With HSEsol, we obtain for tetragonal Ti2InZn [P4/mmm] a calculated band gap of 0.00 eV.
Calculations on InGa2BAs4 [Pmm2] with evGW0@r2SCAN yield a calculated band gap of 0.82 eV.
Calculations on cubic ordered Sr0.5Ca0.5Sc2O4 [F-43m] with revTPSS yield a calculated band gap of 3.82 eV.
With BEEF-vdW, we obtain for orthorhombic Ca3Ag2Zn [Cmmm] a calculated band gap of 0.00 eV.
With PBE0, we obtain for orthorhombic AgTlTe [Pnma] (+0.8% isotropic strain within the (001) plane) a calculated band gap of 1.69 eV.
With r2SCAN+SOC, we obtain for rhombohedral La2AsTe [R3m] a calculated band gap of 0.00 eV.
Calculations on cubic Mg2Pt6B [Fm-3m] with HSE yield a calculated band gap of 0.00 eV.
Calculations on tetragonal Ge3Si11 [I-4m2] (constrained to the Sn3Si11 lattice) with evGW0@PBEsol yield a calculated band gap of 0.95 eV.
Calculations on cubic Ra2ZrSnO6 [Fm-3m] with HSE yield a calculated band gap of 5.61 eV.
Calculations on rhombohedral Mg2Pb2SnS5 [R3m] ([0001] axis strained uniaxially by -1.2%) with HISS yield a calculated band gap of 1.00 eV.
With HSE, we obtain for cubic Pd3Hf [Pm-3m] a calculated band gap of 0.00 eV.
Calculations on LaAgAu3 [Imm2] with DFT-LDA yield a calculated band gap of 0.00 eV.